With r2SCANh, we obtain for C4 K2 N4 Ni1 (No. 14) a calculated smallest direct band-gap energy E_g,dir of 4.36 eV, a D_calc of 1.87 g/cm³ and a decomposition energy (negative if stable) of 88 meV atom⁻¹. In experiments on it, the density is 1.875 g/cm³.